| Formula | Symmetry | Theory | Result |
|---|---|---|---|
| Ag | Fm-3m | PBE | average DOS within approximately ±0.4 eV of the Fermi level 0.287 states/eV per atom |
| gamma-MoC | P-6m2 | r²SCAN | average DOS within approximately ±0.4 eV of the Fermi level 0.208 states/eV per atom; ħω_p (directional average) 4.164 eV; ab-plane unscreened plasma frequency 4.339 eV; Drude plasma frequency for light polarized along c 3.789 eV; directionally averaged resistivity–mean free path product 17.29 10⁻¹⁶ Ω m²; bulk resistivity × MFP, basal plane 16.16 10⁻¹⁶ Ω m² |